DFT results

Calculations on BiHg2BeF7 in P1 with hybrid DFT (HSE06) yield a calculated E_gap of 3.93 eV.